| Formula | Space group | Case | Theory | Result |
|---|---|---|---|---|
| beta-MnAu | - | (111) biaxial strain, ε = -3% | PBE | magnetization M 0.00 Bohr magnetons per atom |
| Na2Zn2SiSe | P4mm | - | PBEsol | C33 64.22 GPa; C44 7.58 GPa |